First-principles data

gas-phase ion-pair formation e⁻ + WCl5(OMe2) → WCl4(OMe2)⁺ + Cl⁻ + e⁻ by r2SCAN-D4//ωB97X-D3(BJ) (remark: not checked against measurements) → minimum energy thermochemically required for the reaction at 0 K 6.62 eV
reaction CoCl(CO)3(g) + e⁻ → Co(CO)3⁺(g) + Cl⁻(g) + e⁻ by B2GP-PLYP-D3(BJ)//ωB97X-D3(BJ) (remark: not checked against measurements; a ground state's spin is unsure) → minimum energy thermochemically required for the reaction at 0 K 7.22 eV
dissociative ionization of gaseous SiFI2 into SiFI + I⁺ + 2 e⁻ by electron impact by ωB97M-V//ωB97X-D3(BJ) (remark: not checked against measurements) → minimum energy thermochemically required for the reaction at 0 K 11.52 eV
gas-phase dissociative electron attachment e⁻ + GaH2(NMe2) → GaH(NMe2)⁻ + H by B2GP-PLYP-D3(BJ)//ωB97X-D3(BJ) (remark: not checked against measurements) → minimum energy thermochemically required for the reaction at 0 K 2.18 eV
e + Ru(CO)(N2) → N2 + Ru(CO)+ + 2e (dissociative ionization, gas phase) by r2SCAN-D4//ωB97X-D3(BJ) (remark: not checked against measurements) → minimum energy thermochemically required for the reaction at 0 K 8.88 eV
the gas-phase ion-pair formation e⁻ + W(CO)4(CNMe) → W(CO)4⁺ + CNMe⁻ (as loosely held pieces) + e⁻, CNMe: methyl isocyanide by r2SCAN-D4//ωB97X-D3(BJ) (remark: not checked against measurements) → minimum energy thermochemically required for the reaction at 0 K 10.74 eV
the gas-phase dissociative ionization e⁻ + SiH2I2 → SiH2I⁺ + I + 2 e⁻ by ωB97M-V//ωB97X-D3(BJ) (remark: not checked against measurements) → minimum energy thermochemically required for the reaction at 0 K 10.61 eV
polar dissociation of an isolated CF3OH molecule to CF3⁺ and OH⁻ by electron impact, parent molecule: trifluoromethanol by PBE0-D3(BJ)//ωB97X-D3(BJ) (remark: not checked against measurements) → minimum energy thermochemically required for the reaction at 0 K 12.22 eV
BCl⁻ + AsH3⁺ ion-pair channel of gas-phase BCl(AsH3) under electron impact by r2SCAN-D4//ωB97X-D3(BJ) (remark: not checked against measurements; the neutral has a lower form) → minimum energy thermochemically required for the reaction at 0 K 9.60 eV
gas-phase dissociative attachment (e + GeCl3(NCO) → NCO + GeCl3⁻) by B2GP-PLYP-D3(BJ)//ωB97X-D3(BJ) (remark: not checked against measurements) → minimum energy thermochemically required for the reaction at 0 K 0.23 eV
dissociative ionization of gaseous WH2Cl2 into WH2Cl + Cl⁺ + 2 e⁻ by electron impact by ωB97M-V//ωB97X-D3(BJ) (remark: not checked against measurements) → minimum energy thermochemically required for the reaction at 0 K 17.45 eV
dissociative ionization of gas-phase YF2 by electron impact to give YF⁺ + F + 2e⁻ by B2GP-PLYP-D3(BJ)//ωB97X-D3(BJ) (remark: not checked against measurements) → minimum energy thermochemically required for the reaction at 0 K 12.84 eV